DFT results

We ran DFT-r2SCAN on ordered Mg0.5Zn0.5Se (P-421m) ((2,2) superlattice) and found that its computed band gap is 2.65 eV.

We ran WC on BaLa2Co (R3m) (remark: doubtful: it includes the strain energy of another functional's geometry) and found that its E_form is 0.03 eV/atom.